ordered Mg0.5Zn0.5O (P3m1, no. 156) (+1.5% biaxial strain in the (0001) plane) was studied in DFT (PBE), where its hole mass (harmonic mean over directions) equals 1.127 m_e.

Within SCAN, Sb2O5 (P21/c, no. 14) is found to have a hole mass (harmonic mean over directions) of 1.165 m_e.